Task: estimate the MS-B86bl result for Y2SrS3 [P-3m1, trigonal] (remark: doubtful: it includes the strain energy of another functional's geometry).
Answer: formation energy -2.04 eV per atom

Q: What does RPA@r2SCAN give for In3AlN4 [Pm-3m, cubic]?
A: The formation energy is -0.10 eV per atom.

Task: estimate the PBEsol result for ScZr4N5 [I4/m].
Answer: formation energy -1.99 eV per atom

Q: What does MACE-MPA-0+D3(BJ) (machine-learned potential) give for HfZrTiPtS8 [P2/m]?
A: The formation energy is -1.23 eV per atom.

Q: What does HSE06 give for Zr3NbPd2 [P4/mmm] (remark: doubtful: it includes the strain energy of another functional's geometry)?
A: The formation energy is -0.45 eV per atom.

Q: What does r2SCAN give for CoFe6 [I4/mmm, tetragonal]?
A: The formation energy is -0.08 eV per atom.

Q: What does SevenNet-0+D3(BJ) (machine-learned potential) give for chalcopyrite GaCuSe2 [I-42d, tetragonal]?
A: The formation energy is -0.45 eV per atom.
Experimentally, it has a formation enthalpy of -316.6 kJ/mol, or -0.8203 eV/atom.

Q: What does PET-OMAD-S (machine-learned potential) give for BiAs3Se6 [P2_1/m, monoclinic]?
A: The formation energy is -0.17 eV per atom.

Q: What does r2SCAN give for Ni5S8 [C2/m]?
A: The formation energy is -0.37 eV per atom.

Task: estimate the LDA result for NiRuSi [Pnma, orthorhombic] (remark: doubtful: it includes the strain energy of another functional's geometry).
Answer: formation energy -0.56 eV per atom

Task: estimate the HSE06 result for Ga2IrSc [Cmcm, orthorhombic] (remark: doubtful: it includes the strain energy of another functional's geometry).
Answer: formation energy -0.85 eV per atom

Q: What does LDA give for Co9MoTa2 [P-3m1, trigonal] (remark: doubtful: it includes the strain energy of another functional's geometry)?
A: The formation energy is -0.27 eV per atom.